With TASK, we obtain for a missing N atom near the SiO2-on-Si3N4 interface (3.1 Å from interface 1 in a-Si3N4, coordinated by 3 Si) (remark: one site in one model; a metastable level in HSE06; the glass itself may hold the carrier; the same calculation in HSE06 missed its lab check) a trap energy ET − EV for the +3/+2 transition, with respect to the a-Si3N4 valence band of 0.05 eV.